Calculations on Cd4OS3 (P-43m) with r2SCAN yield an E_form of -0.9 eV/atom. With r2SCAN, we obtain for MgHgSe2 (Pmn21) an E_form of -0.9 eV/atom. Calculations on LiPd4Cd8 (I4/mmm) with r2SCAN yield an E_form of -0.3 eV/atom. Calculations on wurtzite-derived Mg2SbN3 (Cmc21) with r2SCAN yield an E_form of -0.5 eV/atom.